Computed values

When NiAs-type NbS (space group P6_3/mmc, #194) is calculated with WC, the D(E) averaged from about 0.2 eV below to about 0.2 eV above EF is 0.675 states/eV per atom and the mean carrier speed at the Fermi energy is 5.122 10⁵ m/s.

When orthorhombic CuGeO3 is calculated with rev-vdW-DF2, the D(E) averaged from about 0.2 eV below to about 0.2 eV above EF is 0.249 states/eV per atom, the spin polarization around the Fermi energy is -42.32 % and the maximum local spin moment is 0.584 μ_B.

We ran GGA-PBEsol on Nb2PtNi3 (space group Pmm2) and found that its D(E) averaged from about 0.2 eV below to about 0.2 eV above EF is 0.712 states/eV per atom.

We ran GGA-PBEsol on rhombohedral Ti2V2C3 (titanium vanadium carbide) (space group R3m, #160) (at p = 6 GPa) and found that its D(E) averaged from about 0.2 eV below to about 0.2 eV above EF is 0.472 states/eV per atom.

We ran GGA-PBEsol on HfNiSi2 (space group Pmn21) and found that its D(E) averaged from about 0.2 eV below to about 0.2 eV above EF is 0.282 states/eV per atom.

When trigonal MoSe2Te4Ti2 (space group P3m1, #156) is calculated with OFR2, the D(E) averaged from about 0.2 eV below to about 0.2 eV above EF is 0.296 states/eV per atom.

We ran r²SCAN on Ti4PtGa (space group I422) and found that its D(E) averaged from about 0.2 eV below to about 0.2 eV above EF is 1.234 states/eV per atom.

We ran r2SCAN+rVV10 on Ba4PtAg (space group C2/m) and found that its D(E) averaged from about 0.2 eV below to about 0.2 eV above EF is 0.747 states/eV per atom.

We ran HSE on monoclinic intermetallic La3Au2Sn4 (space group C2/m, #12) and found that its D(E) averaged from about 0.2 eV below to about 0.2 eV above EF is 0.418 states/eV per atom.

We ran HISS+SOC on rhombohedral intermetallic LuNi4Ga2Al (space group R-3m, #166) ((10-10) biaxial strain, ε = +0.5%) and found that its D(E) averaged from about 0.2 eV below to about 0.2 eV above EF is 0.335 states/eV per atom.

We ran v2-sregTM on tetragonal intermetallic Sr2Au4AgSn3 (space group P-4m2, #115) ((001) biaxial strain, ε = -1%) and found that its D(E) averaged from about 0.2 eV below to about 0.2 eV above EF is 0.371 states/eV per atom.

We ran r²SCAN on Mg5Zr4 (space group I4/mmm) (-1% biaxial strain in the (110) plane) and found that its D(E) averaged from about 0.2 eV below to about 0.2 eV above EF is 0.617 states/eV per atom, its energy difference ΔE with respect to the unstrained lattice is 1.424 meV/atom and its average in-plane stress (σxx + σyy)/2 (tensile > 0) is -0.955 GPa.

When CaNiN (space group P4/mmm) is calculated with GGA-PBEsol, the D(E) averaged from about 0.2 eV below to about 0.2 eV above EF is 0.493 states/eV per atom, the mean carrier speed at the Fermi energy is 4.618 10⁵ m/s, the polycrystalline shear modulus in the Voigt-Reuss-Hill approximation is 59.51 GPa, the polycrystalline Young's modulus (Hill) is 151.4 GPa, the second-order elastic constant C11 is 150.3 GPa and the second-order elastic constant C12 is 65.13 GPa.

When Mn6CN2 (space group P-31m) (at 10 GPa) is calculated with GGA-PBEsol, the D(E) averaged from about 0.2 eV below to about 0.2 eV above EF is 0.934 states/eV per atom, the spin polarization around the Fermi energy is 15.76 %, the polycrystalline shear modulus in the Voigt-Reuss-Hill approximation is 116.7 GPa, the polycrystalline Young's modulus (Hill) is 307.2 GPa, the second-order elastic constant C11 is 394.2 GPa and the second-order elastic constant C12 is 193.6 GPa.

When rhombohedral CCuN2 (space group R-3m, #166) (uniaxial [0001] strain of -1.5%) is calculated with TM, the D(E) averaged from about 0.2 eV below to about 0.2 eV above EF is 0.481 states/eV per atom, the mean carrier speed at the Fermi energy is 3.934 10⁵ m/s, the energy difference ΔE with respect to the unstrained lattice is 1.756 meV/atom and the uniaxial stress (tension positive) is -4.012 GPa.

We ran rev-vdW-DF2 on trigonal HfTiBr6 (hafnium titanium bromide) (space group P-31m, #162) ((11-20) biaxial strain, ε = +1.5%) and found that its D(E) averaged from about 0.2 eV below to about 0.2 eV above EF is 0.738 states/eV per atom, its spin polarization around the Fermi energy is 83.36 % and its average in-plane stress (σxx + σyy)/2 (tensile > 0) is 0.714 GPa.